First-principles data

We ran r²SCAN+rVV10 on polar orthorhombic (Pca21) Hf0.5Zr0.5O2 with La on 6.25% of the cation sites and compensating vacancies on 1.56% of the O sites ((111) film at +2% biaxial strain, one quasi-random Hf15Zr15La2O63 cell) and found that its mean Bader charge of La is 2.15 e, its mean Bader charge of Hf is 2.73 e, its mean Bader charge of Zr is 2.68 e and its mean Bader charge of O is -1.36 e.
We ran DD-r²SCAN on substitutional Mn on the Hf site (Mn_Hf) in baddeleyite-type hafnia (net spin 4 μB at charge +1 and 3 μB at charge 0) (remark: the spin is unsure; the host also self-traps holes; from an extrapolated curve; such barriers missed their lab check, and real ones can be far lower) and found that its classical capture barrier from the configuration-coordinate curves (hole capture at charge 0) is 0.00 eV and its Marcus capture barrier (hole capture at charge 0) is 0.01 eV.
We ran r²SCAN on an O atom (bonded to 1 In, 1 Ga and 1 Zn at 1.83 to 2.12 Å) in amorphous In-Ga-Zn oxide (In:Ga:Zn = 1:3:6) (defect-free, quenched sample 2) (remark: such values missed their lab check; a learned potential made the glass) and found that its quadrupole coupling C_Q of ¹⁷O is 4.06 MHz and its field-gradient asymmetry η is 0.63.
When the gas-phase dissociative ionization e⁻ + CoOI2 → CoOI⁺ (rearranged) + I + 2 e⁻ is calculated with ωB97M-V//ωB97X-D3(BJ) (remark: not checked against measurements; includes a large, rough spin-orbit shift; a ground state's spin is unsure), the thermochemical threshold energy at 0 K is 9.82 eV.
When HF-mediated Si–N bond cleavage in the SiF3-NH2 cluster model of SiN_x in water (3 further explicit waters, etchant at 1 mol/L, an alternative to the lowest path found, associative path) is calculated with ωB97M-V/SMD//B3LYP-D4 (remark: this method missed its lab check; a structure keeps a stray imaginary mode; ωB97M-V's Si-N barriers are far below those from measured etch rates), the Gibbs energy barrier at 25 °C (largest rise from the reactants or any minimum reached first) is 73.0 kJ/mol.
We ran r²SCAN ΔSCF on r²SCAN+rVV10 geometries on a surface Ga atom (bonded to 4 O, and to N of the adsorbate; 0.6 Å below the adsorbate-free surface's top heavy atom) beside intact adsorbed Ta(NMe2)5 on non-crystalline InGaZnO4 carrying 6.9 OH per nm² of surface (coverage 0.86 per nm²) (remark: its lab check passed, but had no case like this; one small patch, and a learned potential made the glass; the surface is metastable, as it has a lower form; its calibration, in a metal, may not carry over; at best metastable, as a reacted form is lower) and found that its core-level Ga 2p3/2 binding energy (from the vacuum level of the adsorbate-free surface, calibrated to one measured line) is 1121.85 eV.
We ran transition-state theory on r²SCAN+rVV10 with PBEsol's prefactor on an isolated Ru adatom on Ru(0001) with in-surface Ag at a concentration of 1/4 ML (remark: not checked against measurements; the slab's magnetism may be an artefact; the added element's arrangement is assumed) and found that its rate per path of hopping in the easiest direction (25 °C) is 3.6e-16 s⁻¹, its rate per path of hopping in the easiest direction (100 °C) is 1.7e-10 s⁻¹, its rate per path of hopping in the easiest direction (250 °C) is 0.00047 s⁻¹ and its rate per path of hopping in the easiest direction (400 °C) is 1.8 s⁻¹.
We ran HSE06 on Ta_W+V_Se defect complex in free-standing 2H-WSe2 single layer (remark: not checked against measurements) and found that its binding energy (positive if they attract) (between neutral defects) is 0.11 eV.
When a C atom (in a molecule with no bond to the surface; bonded to 2 H, C and S) of intact adsorbed EtSH on non-crystalline SiO2 carrying 4.1 OH per nm² of surface (coverage 0.69 per nm²) is calculated with r²SCAN on r²SCAN+rVV10 geometries (remark: one small patch, and a learned potential made the glass; the surface is metastable, as it has a lower form), the Bader charge of C (ground state) is -0.06 e, the Bader charge of C (with the core hole, counting its charge) is -1.06 e and the adsorbate's gain of Bader electrons with the core hole (which overstates the charge transfer) is 0.07.
When the prereaction complex for gas-phase formation of RuH(CH2CHCHCH2)(NH2)(CO)2 from Ru(CH2CHCHCH2)(CO)2 and NH3 by oxidative addition (OA) (singlet) is calculated with ωB97X-D3(BJ), the N-H distance (bond that the reaction breaks) is 1.01 Å, the N-H Mayer bond order (bond that the reaction breaks) is 0.97, the Ru-N distance (bond that the reaction forms) is 2.23 Å, the Ru-N Mayer bond order (bond that the reaction forms) is 0.35, the Ru-H distance (bond that the reaction forms) is 2.73 Å and the Ru-H Mayer bond order (bond that the reaction forms) is 0.00.
When Al on Zr's site in HfZrO4 in P-1 (an ordered alloy, with the pure elements as reservoirs) is calculated with rev-vdW-DF2 with HSE06 band edges (remark: not checked against measurements), the formation energy with Fermi level in mid gap is 3.25 eV and the most stable charge with Fermi level in mid gap is -1 e.
When the elementary step *MoCl2 → *MoCl + *Cl on tetragonal-phase MoSi2(110) with mixed Mo/Si termination is calculated with rev-vdW-DF2, the Mo-Cl distance in the transition state (breaking bond) is 3.29 Å, the magnitude of the transition state's imaginary frequency (rigid slab) is 47 cm-1, the net Bader charge on the adsorbate in the transition state is -0.58 e and the zero-point correction to the forward barrier is -0.01 eV.
We ran PBE0-D3(BJ) on r²SCAN+rVV10 geometries on the reaction Si-F + HBr → Si-Br + HF of one molecule with one Si-F bond in amorphous silicon oxyfluoride (SiOF) whose F atomic fraction is 7% (represented by Si36F8O68) (at one 1.58 Å bond picked for a low transition state, with the attacked Si bonded to 1 F and 3 O, and the leaving F to 1 Si) (remark: the glass is a bond-switching model) and found that its calculated gap of the cell at Γ (before the molecule comes) is 8.45 eV, its calculated gap of the cell at Γ (with the molecule beside it, before it reacts) is 7.05 eV, its calculated gap of the cell at Γ (at the transition state) is 7.25 eV and its calculated gap of the cell at Γ (in the product) is 7.56 eV.
When substitutional Li on the Ga site neighboring substitutional Li on the Ga site (Li_Ga–Li_Ga) in β-gallium(III) oxide (in its lowest form at each charge) is calculated with DD-r²SCAN (remark: the supercell may bias an open shell's anisotropy; not checked against measurements), the lowest principal value of the elastic dipole (positive if it expands the crystal) (charge -1, Fermi level at the valence band top) is -4.1 eV, the middle principal value of the elastic dipole (positive if it expands the crystal) (charge -1, Fermi level at the valence band top) is 5.2 eV and the highest principal value of the elastic dipole (positive if it expands the crystal) (charge -1, Fermi level at the valence band top) is 16.3 eV.
When gaseous WF3Cl2 (name: dichlorotrifluorotungsten) is calculated with ωB97X-D3(BJ), the zero-point energy is 0.261 eV, the lowest harmonic wavenumber is 105 cm-1 and the highest harmonic wavenumber is 737 cm-1.
When a free-standing 0.6 nm diameter [110] nanowire of molybdenum in Im-3m, no. 229 (8 atoms per repeat, 300 K, current along the wire) is calculated with PBEsol + non-self-consistent spin-orbit coupling on rescaled r²SCAN geometries (remark: not checked against measurements; functionals differ widely on its moments; the k-mesh may miscount a channel), the ballistic conductance is 4.68 G₀, the ballistic conductance per cross-sectional area is 1.31 ×10¹⁵ S/m², the ratio to the bulk's ballistic conductance per area is 1.07 and the ratio to the bulk's conductivity (at the same constant relaxation time) is 0.232.
When gaseous NbCl4(SMe) (name: tetrachloro(methanethiolato)niobium) is calculated with ωB97M-V//ωB97X-D3(BJ), the Nb 4d share of the extra electron's orbital in the relaxed anion is 70 %, the Cl 3p share of the extra electron's orbital in the relaxed anion is 21 %, the share of the extra electron's orbital in the relaxed anion that lies outside the free atoms' occupied shells is 6 % and the root-mean-square radius of the extra electron's orbital in the relaxed anion is 1.7 Å.
We ran transition-state theory on HSE06-D3(BJ)//r²SCAN+rVV10 on the reaction N-H* + HfCp(OMe)3 → N-Hf(C5H5)(OMe)2* + MeOH (HfCp(OMe)3 = (cyclopentadienyl)trimethoxohafnium) on AlN(0001), with NH2 on three in four of the top Al atoms and NH3 on the rest (1.00 nm² cell, gas at 10 Pa) (remark: r2SCAN+rVV10 missed its lab check on sticking probabilities; a lower path may exist; the polar slab has an unscreened field) and found that its log10 of the net rate per site in s⁻¹, ignoring competing reactions (150 °C) is -11.1, its log10 of the net rate per site in s⁻¹, ignoring competing reactions (250 °C) is -10.0, its log10 of the net rate per site in s⁻¹, ignoring competing reactions (350 °C) is -9.2 and its log10 of the net rate per site in s⁻¹, ignoring competing reactions (450 °C) is -8.7.
We ran RPBE//r²SCAN+rVV10 on an inhibitor layer of (dimethylamino)trimethylsilane (bound by SiMe3(NMe2) → SiC5H14N* + ½ H2) on bare W(110) (1.48 nm² cell) (remark: r2SCAN+rVV10 missed its lab check on layers' densities and losses) and found that its saturation coverage (until sites run out or further molecules gain over 1.2 eV less than the first) is 2.0 molecules per nm².
When Si replacing In, plus added H, near the interface of an amorphous HfO2 layer on amorphous In3GaZn2O8 (3.3 Å into the amorphous In3GaZn2O8 from interface 1) is calculated with HSE06 (remark: one site in one model; not checked against measurements), the passivation reaction energy (negative if exothermic) exchanging atoms with H2 molecules (Fermi level at mid-gap of amorphous In3GaZn2O8) is -1.64 eV.
We ran HSE06 on r²SCAN geometries on a Zn atom (bonded to 4 O; 3.12 Å from the defect) at interstitial H (charge -1; as a hydroxyl; nearest metals Zn at 2.4 Å, Zn at 2.4 Å, Zn at 2.6 Å, Zn at 2.6 Å and Zn at 2.7 Å) in amorphous gallium zinc oxide with an atomic Ga:Zn ratio of 1:5 (remark: such values missed their lab check; a learned potential made the glass; metals trap two of the electrons, and in HSE06 such forms are almost never as stable as charge +1; includes a lasting rearrangement of the glass) and found that its quadrupole coupling C_Q of ⁶⁷Zn is 24.2 MHz.
We ran scalar-relativistic r²SCAN on a neutral Al atom interacting with a neutral Si atom in vacuum (lowest electronic state found, spin-unrestricted) and found that its expectation value of S² (0.9 Å apart) is 0.77, its expectation value of S² (1 Å apart) is 0.77, its expectation value of S² (1.1 Å apart) is 0.77, its expectation value of S² (1.2 Å apart) is 0.77, its expectation value of S² (1.3 Å apart) is 0.77 and its expectation value of S² (1.4 Å apart) is 0.77.
When the gas-phase dissociative electron attachment e⁻ + SiH2(NHMe2) → SiH(NHMe2) + H⁻ is calculated with r²SCAN-D4//ωB97X-D3(BJ) (remark: not checked against measurements), the thermochemical threshold energy at 0 K is 2.51 eV.
We ran r²SCAN+rVV10 on the reaction P-O + HCl → P-Cl + H-O of one molecule with one P-O bond in P2O5-SiO2 glass with an atomic ratio Si:P of 8:1 (model composition Si32P4O74) (at one 1.57 Å bond picked as typical, with the attacked P bonded to 4 O, and the leaving O to 1 P and 1 Si at an angle of 134° to the bond) (remark: this method missed its lab check on reaction energies; the glass is a bond-switching model) and found that its free energy of reaction (each gas at 1 bar, 25 °C) is 0.99 eV, its free energy of reaction (each gas at 1 bar, 400 °C) is 1.54 eV and its free energy of reaction (each gas at 1 bar, 900 °C) is 2.24 eV.
When TaNI3_ad on N-term. ε-TaN(10-11) is calculated with rev-vdW-DF2 (remark: some starts fell apart, so it may be short-lived), the net Bader charge on the adsorbate is -0.92 e, the work function change on adsorption (one adsorbate per 1.12 nm²) is 0.36 eV and the highest harmonic wavenumber of the adsorbate is 727 cm-1.
We ran ωB97X-D3(BJ) on gaseous AlI2⁻ (singlet, anion of: aluminium diiodide) and found that its harmonic wavenumber (mode 1 of 3 in ascending order) is 64 cm-1, its harmonic wavenumber (mode 2 of 3 in ascending order) is 245 cm-1 and its harmonic wavenumber (mode 3 of 3 in ascending order) is 266 cm-1.
When polar orthorhombic (Pca21) Hf0.5Zr0.5O2 with Ca on 6.25% of the cation sites and compensating vacancies on 3.12% of the O sites (stress-free, one quasi-random Hf15Zr15Ca2O62 cell, uniform polarization reversal with the polar and spacer layers swapping roles) is calculated with HSE06 on r²SCAN+rVV10 geometries, the calculated band gap (at the transition state) is 5.26 eV.
We ran transition-state theory with Eckart tunneling on PW6B95-D3(BJ)//ωB97X-D3(BJ) on the gas-phase ligand-exchange reaction Ti(CH3)Cl3 + Si2H6 → TiHCl3 + CH3SiH2SiH3 (remark: not checked against measurements) and found that its log10 of the rate constant in cm³ molecule⁻¹ s⁻¹ (100 °C, high-pressure limit) is -29.7, its log10 of the rate constant in cm³ molecule⁻¹ s⁻¹ (200 °C, high-pressure limit) is -26.6, its log10 of the rate constant in cm³ molecule⁻¹ s⁻¹ (300 °C, high-pressure limit) is -24.7 and its log10 of the rate constant in cm³ molecule⁻¹ s⁻¹ (400 °C, high-pressure limit) is -23.2.
We ran PBEsol ΔSCF on r²SCAN+rVV10 geometries on an S atom (bonded to H and C, and to Cu of the surface) of intact adsorbed EtSH on pristine copper (111) substrate (coverage 1.14 per nm²) (remark: not checked against measurements) and found that its core-level S 2p3/2 binding-energy shift (relative to S bonded to H and C in gaseous EtSH, after adding the adsorbate-free surface's work function) is -0.75 eV.
We ran RPBE on rescaled r²SCAN geometries on a free-standing 0.44 nm diameter [110] nanowire of rhodium metal in Fm-3m, no. 225 (3 atoms per repeat) (remark: the relaxation wasn't fully converged) and found that its largest atomic magnetic moment is 1.00 μB, its lowest atomic magnetic moment (negative if opposed to the largest) is 0.65 μB and its net sum of the atomic magnetic moments (per 3-atom cell) is 2.30 μB.
When rearranged OH-terminated amorphous Al2O3 with 5.4 OH/nm² replaced by Cl (1.11 nm² cell) is calculated with rev-vdW-DF2//r²SCAN+rVV10 (remark: a rebuilt layer, which a real surface needn't reach; one patch of a glass that a learned potential made), the shift of the vacuum level from the unmodified surface (against the potential deep in the slab) is 2.69 eV.
When F on O's site in amorphous In-Ga-Zn oxide (In:Ga:Zn = 1:1:4) is calculated with DD-PBE0 (remark: a learned potential made the glass; not checked against measurements; some of its traps are shallow in r2SCAN, and may ionise in a larger cell), the standard deviation over sites of the transition level (+1/-1) is 0.26 eV.